{"formula": "In2TeMoO8", "sg": "Cmmm", "xc": "MACE-MPA-0 (machine-learned potential)", "remark": "without LO-TO splitting", "highest optical phonon frequency at Γ [1/cm]": 701}
{"formula": "B3PN2", "sg": "#63", "xc": "GFN1-xTB (tight binding)", "electron band mass [m0]": 0.56}